Simulation summary

## NbSi2 (space group P6222), H migration by the interstitial mechanism, at the highest saddle for diffusion along [001], H next to 2 Si and 1 Nb
r²SCAN results
d_min(H-Si): 1.64 Å
d_min(H-Nb): 1.82 Å
H offset from the nearest ideal Si position: 1.31 Å
H jump distance: 1.16 Å